Simulation summary

Within HSE06+D3, ZnHfSe₃ [Cmc2₁] is found to have a formation energy of -1.13 eV/atom.